CH3C(CH)NC(CH3)(O)NC(CH2)CH2 adsorbed on the Cu (111) facet was studied in rev-vdW-DF2 (remark: this method missed its lab check), where its formation energy referenced to gas-phase CH4, NH3, H2O and H2 equals 10.53 eV.